r²SCAN run on asymmetric 41.0° grain boundary (1 -11 7)/(3 -3 1) (Σ57) in fluorite CoSi2 (remark: not checked against measurements) finished: specific grain boundary energy = 1.22 J m⁻²
r²SCAN run on Σ77 (645)[11-2] symmetric tilt grain boundary in CsCl-type NiAl (remark: not checked against measurements; a lower structure may exist) finished: specific grain boundary energy = 1.126 J m⁻², area-normalized excess volume = 0.34 Å
GGA-PBEsol run on C11b MoSi2 (-1 1 -8)/(7 1 2) 65° asymmetric grain boundary (remark: not checked against measurements) finished: specific grain boundary energy = 2.31 J m⁻²
r²SCAN run on Σ7 (321)[-111] symmetric tilt grain boundary in rock-salt MgO (remark: not checked against measurements) finished: interfacial energy of the grain boundary = 2.568 J m⁻², BFV (boundary free volume per unit area) = 0.53 Å
GGA-PBEsol run on the asymmetric 80° grain boundary (-8 5 3 1)/(1 3 -4 -11) in hcp Ru (remark: not checked against measurements) finished: specific grain boundary energy = 1.86 J m⁻²
GGA-PBEsol run on the asymmetric 90.0° tilt grain boundary about [110], (-1 1 0)/(0 0 -1) in bcc Mo (remark: not checked against measurements) finished: specific grain boundary energy = 1.75 J m⁻²
GGA-PBEsol run on Σ3 [1-10] asymmetric tilt grain boundary with (22-1)/(001) boundary planes in fcc Ir (remark: the same calculation in r2SCAN missed its lab check) finished: interfacial energy of the grain boundary = 1.508 J m⁻²
RPBE run on Σ85 (13 1 0)[001] symmetric tilt grain boundary in bcc W (remark: the same calculation in r2SCAN missed its lab check) finished: interfacial energy of the grain boundary = 1.498 J m⁻²
r²SCAN run on Σ39 (752)[-111] symmetric tilt grain boundary in fcc Cu (remark: this method missed its lab check) finished: interfacial energy of the grain boundary = 0.961 J m⁻², BFV (boundary free volume per unit area) = 0.30 Å
r²SCAN run on Σ37 (743)[-111] symmetric tilt grain boundary in CsCl-type IrAl (remark: not checked against measurements; may depend on the cell's size) finished: specific grain boundary energy = 1.193 J m⁻², area-normalized excess volume = 0.30 Å
r²SCAN run on Sigma 17 (530)[001] symmetrical tilt GB in carbon with the diamond structure (remark: not checked against measurements) finished: interfacial energy of the grain boundary = 3.875 J m⁻², BFV (boundary free volume per unit area) = 0.09 Å
GGA-PBEsol run on (22-43) boundary between twin-related grains of WC in the WC crystal structure (remark: not checked against measurements) finished: interfacial energy of the grain boundary = 4.304 J m⁻²
RPBE run on Σ11(332)[1-10] symmetric tilt GB in fcc Au (remark: the same calculation in r2SCAN missed its lab check) finished: interfacial energy of the grain boundary = 0.265 J m⁻²
GGA-PBEsol run on the (102) twin boundary in MnP-type NiSi (remark: not checked against measurements) finished: interfacial energy of the grain boundary = 0.639 J m⁻²
GGA-PBEsol run on the Σ13 (510)[001] symmetric tilt grain boundary in bcc Ta (remark: the same calculation in r2SCAN missed its lab check) finished: interfacial energy of the grain boundary = 1.391 J m⁻²
GGA-PBEsol run on twin boundary on (32-54) in WC-type TaN (remark: not checked against measurements) finished: interfacial energy of the grain boundary = 3.212 J m⁻²
r²SCAN run on asymmetric Σ3 [1-10] tilt grain boundary with (33-1)/(1 1 13) boundary planes in fcc Rh (remark: this method missed its lab check) finished: specific grain boundary energy = 1.105 J m⁻², area-normalized excess volume = 0.20 Å
GGA-PBEsol run on (120) twin boundary of monoclinic HfO2 (remark: not checked against measurements; a lower structure may exist) finished: interfacial energy of the grain boundary = 1.441 J m⁻²
RPBE run on twin boundary on (10-14) in WC-type MoP (remark: not checked against measurements; a lower structure may exist) finished: interfacial energy of the grain boundary = 1.460 J m⁻²
r²SCAN run on Σ19 (532)[-111] symmetric tilt grain boundary in CsCl-type RuAl (remark: not checked against measurements) finished: specific grain boundary energy = 1.484 J m⁻², area-normalized excess volume = 0.22 Å
GGA-PBEsol run on the asymmetric 45° grain boundary (-2 0 1)/(-9 1 2) in θ-CuAl2 (remark: not checked against measurements) finished: specific grain boundary energy = 0.49 J m⁻²
RPBE run on (131) twin boundary in C54 TiSi2, with a the shortest axis and c the longest (remark: not checked against measurements) finished: interfacial energy of the grain boundary = 0.501 J m⁻²
RPBE run on [1-10] symmetric tilt grain boundary Σ17(223) of body-centred cubic Nb (remark: the same calculation in r2SCAN missed its lab check) finished: interfacial energy of the grain boundary = 0.901 J m⁻²
GGA-PBEsol run on Σ9 (111)/(-1-15)[1-10] asymmetric tilt grain boundary in rock-salt TiC (remark: not checked against measurements) finished: interfacial energy of the grain boundary = 2.156 J m⁻²